DFT results

Task: estimate the optB88-vdW result for HfZr3O8 (Cmmm) (remark: doubtful).
Answer: electron effective mass 0.86 m_0

Task: estimate the PBE+D3 result for tetragonal MgSnZn₂O₄ (No. 111) (uniaxial [001] strain of -0.8%) (remark: doubtful).
Answer: electron effective mass 0.40 m_0

Q: What does DFT-PBEsol give for rhombohedral MgZn₅Te₆ (No. 146)?
A: The electron effective mass is 0.10 m_0.

Q: What does GLLB-SC give for tetragonal SiGe (No. 119) (under biaxial strain of -2.4% in the (001) plane)?
A: The electron effective mass is 0.27 m_0.

Task: estimate the GFN1-xTB (tight binding) result for monoclinic WMoS₂Se₂ (No. 6) (under biaxial strain of -1.5% in the (001) plane) (remark: doubtful).
Answer: electron effective mass 0.79 m_0

Q: What does DFT-PBEsol give for zinc-blende GaP (F-43m) (-1% uniaxial strain along [110])?
A: The electron effective mass is 0.31 m_0.
Experimentally, unstrained GaP (zincblende, F-43m) has an electron mass of 0.35 m_e.

Task: estimate the GLLB-SC result for monoclinic Sn₂Ge₂Se₃Te (No. 6) (uniaxial [010] strain of +1.6%).
Answer: electron effective mass 0.21 m_0

Task: estimate the DFT-PBE result for orthorhombic bismuth selenide.
Answer: electron effective mass 0.27 m_0
In experiments on Bi2Se3 (R-3m), the electron mass is 0.16 m_e (density-of-states, from transport, extrapolated to band edge).

Q: What does DFT-PBEsol give for rhombohedral MgCdSSe (No. 160)?
A: The electron effective mass is 0.16 m_0.

Q: What does GLLB-SC give for trigonal CaZn₂P₂ (No. 164) ((112̄0) plane strained biaxially by +1.5%, remaining dimensions unchanged)?
A: The electron effective mass is 0.32 m_0.

Q: What does DFT-PBEsol give for MgZn2O3 (R3) (at 10 GPa)?
A: The electron effective mass is 0.24 m_0.

Q: What does r2SCAN+rVV10 give for tetragonal BaPbSn₂O₆ (No. 123)?
A: The electron effective mass is 0.25 m_0.

Task: estimate the DFT-PBEsol result for Cd3Mg4O7 (Imm2) (+0.5% uniaxial strain along [010]).
Answer: electron effective mass 0.24 m_0

Task: estimate the r2SCAN+D3(BJ) result for trigonal Pb₂CaI₆ (No. 156) (under biaxial strain of -0.75% in the (0001) plane).
Answer: electron effective mass 0.37 m_0

Task: estimate the DFT-PBEsol result for a two-dimensional structure of HfTiS₆.
Answer: electron effective mass 0.53 m_0

Task: estimate the DFT (r2SCAN) result for orthorhombic Ba₂BiTaO₆ (No. 38) (remark: doubtful).
Answer: electron effective mass 8.19 m_0

Task: estimate the optB88-vdW result for rhombohedral BiSbSe₂Te (No. 160).
Answer: electron effective mass 0.12 m_0

Q: What does PBE+D3(BJ) give for orthorhombic SnSiO₄ (No. 22) ((001) plane strained biaxially by -3%, remaining dimensions unchanged)?
A: The electron effective mass is 0.59 m_0.

Task: estimate the optB88-vdW result for calcite-type zinc carbonate (under an applied pressure of 20 GPa).
Answer: electron effective mass 0.79 m_0

Q: What does DFT-PBEsol give for tetragonal Pb₂HfSnO₆ (No. 123) (under an applied pressure of 15 GPa)?
A: The electron effective mass is 0.26 m_0.

Task: estimate the SCAN result for Zn2Ge2AsP3 (C2) (at 4.5 GPa).
Answer: electron effective mass 0.36 m_0

Task: estimate the DFT-PBE result for Cd2ZnSe3 (I-4m2) (+1% biaxial strain in the (001) plane).
Answer: electron effective mass 0.06 m_0

Q: What does DFT-PBE give for orthorhombic Al₄As₃Sb (No. 25)?
A: The electron effective mass is 0.16 m_0.

Task: estimate the DFT (r2SCAN) result for tetragonal Sc₂InAl₂N₅ (No. 139) (uniaxial [001] strain of +2%, laterally clamped).
Answer: electron effective mass 0.33 m_0